First-principles data

Fe_Mo-V_Te defect pair in a free-standing 2H-MoTe2 monolayer | HSE06 (remark: such sites, shapes and spins missed their lab check) | distance from the Fe atom to its nearest neighbour, Te (charge -2) 2.58 Å | Bader charge of the Fe atom (charge -2) 0.52 e